When an N atom (in C2H6N; bonded to 2 C, and to Ga of the surface) of the adsorbed product of the step Ta(NMe2)5 → Ta(NMe2)4* + NMe2* on bare a-InGaZnO4 (0.86 nm⁻² coverage) is calculated with r²SCAN on r²SCAN+rVV10 geometries (remark: one small patch, and a learned potential made the glass; the product may have lower forms), the N Bader charge (ground state) is -1.24 e, the Bader atomic charge q(N) in the core-hole final state, hole charge counted is -1.17 e and the gain in QTAIM electron population of the adsorbate due to the core hole (exaggerates the charge transfer) is 0.27.

We ran PBEsol on the band of the O-C stretch of CH3 bonded to O (mixed with the skeletal bend at Si bonded to C and three O; 2 modes per cell) at the reacting site after the step O-H* + Si(nPr)(OMe)3 → O-Si(nPr)(OMe)2* + MeOH on α-cristobalite SiO2(101) with 4.9 single silanols per nm² (1.6 nm² cell) (remark: the product may have lower forms) and found that its average interatomic distance in the bonds that stretch is 1.431 Å.